First-principles data

Compound, Symmetry, Theory, Enthalpy of formation [eV per atom]
tetragonal MoGeSi, I4mm, PBE, -0.30
orthorhombic HfTiNb2O8, C222, PBE, -2.90